formula	space group	theory	reflectance (450 nm) [%]	reflectance (550 nm) [%]	reflectance (633 nm) [%]	reflectance (650 nm) [%]
ScMgIrPt	P4mm	DFT (r2SCAN)	48	62	68	69
orthorhombic LuAu₃	Pmmn	DFT (r2SCAN)	48	61	65	65
Sc2Rh5AlB2	P4/mbm	DFT (r2SCAN)	43	49	49	49
Ag2HgSnTe4	I-42m	r²SCAN+rVV10	31	28	30	30
TlSr2CaCu2O7	P4/mmm	DFT (r2SCAN)	22	16	14	16
tetragonal TaNiIrGa	I-4m2	DFT (r2SCAN)	52	57	57	56
MgPd6Au2	P42/mnm	DFT (r2SCAN)	55	62	64	65
rhombohedral YAgAl₂	R-3m	DFT (r2SCAN)	55	53	52	52